First-principles data

## C2Ga2TiZr3 in P3m1
r2SCAN meta-GGA results
average volume per atom: 16.2 Å3/atom